Calculated properties

Task: estimate the TASK result for monoclinic NaPSe3 (space group C2/m).
Answer: conduction-band effective mass 1.36 m0

Q: What does SG4 give for rhombohedral Li2YO6I (space group R-3)?
A: The conduction-band effective mass is 1.01 m0.

Task: estimate the r2SCAN+D4 result for monoclinic Rb2CaZn2Se3S (space group Cm).
Answer: conduction-band effective mass 0.27 m0

Q: What does WC give for tetragonal ScZrTaO6 (space group P42nm)?
A: The conduction-band effective mass is 1.35 m0.

Q: What does DFT-LDA give for an atomically thin sheet of orthorhombic ordered GaTe0.5Se0.5 (space group Pnma) (1 ML)?
A: The conduction-band effective mass is 0.16 m0.

Q: What does PBEsol+D3 give for rhombohedral LiAuBr2 (space group R-3m) (remark: doubtful: it relaxed to a cell whose proportions differ from the given one's by over 8%)?
A: The conduction-band effective mass is 0.36 m0.

Q: What does r²SCAN give for SrCaNI (space group R-3m)?
A: The conduction-band effective mass is 0.53 m0.

Q: What does SCAN give for orthorhombic Li6TaBiO8 (space group Fmm2)?
A: The conduction-band effective mass is 1.06 m0.